Computed values

alpha-quartz SiO₂, Hf–vacancy complex (Hf(Si)–Va(O)), charge -1, spin 1/2, about C1 symmetry, nucleus: Si with 4 O at 1.58 to 1.63 Å, 3.23 Å from the atom with the most spin | r²SCAN on HSE06 geometries (remark: a lower, rearranged state exists; the isotropic part lacks core polarization) | isotropic ²⁹Si hyperfine coupling a: -11.8 MHz | axial ²⁹Si hyperfine coupling b (A∥ = a + 2b): -0.86 MHz
amorphous InGaZnO4 of low density (4.75 g/cm³), O atom (bonded to 1 In, 1 Ga and 1 Zn at 1.82 to 2.11 Å), defect-free, quenched sample 2 | HSE06 on r²SCAN geometries (remark: such values missed their lab check; a learned potential made the glass) | quadrupole coupling C_Q of ¹⁷O: 5.80 MHz